CuCoSe2 (P-4m2)
functional: r2SCAN+rVV10
remark: not the ground state; doubtful
compression modulus: 28 GPa

Fe2NiB2 (P4/mbm)
functional: DFT-LDA
remark: doubtful
compression modulus: 320 GPa

CaNiGa6 (P4/mmm, #123)
functional: r2SCAN meta-GGA
compression modulus: 79 GPa

BaAl2Hf2O8 (P-3, #147), on the lattice of BaAl2Ti2O8
functional: DFT (PBEsol)
compression modulus: 107 GPa

C5H9Br4Hg2NO2 (P1)
functional: rVV10
remark: doubtful: the cell isn't fully relaxed
compression modulus: 14 GPa

TaWV2C4 (C2/m, #12), on the lattice of ZrWV2C4
functional: DFT (PBEsol)
compression modulus: 286 GPa

CoAgNi5 (R3m, #160)
functional: SevenNet-0 (machine-learned potential)
compression modulus: 165 GPa

MgAg2SiS2Se2 (C2, #5)
functional: PET-MAD-S 1.6 (machine-learned potential)
compression modulus: 54 GPa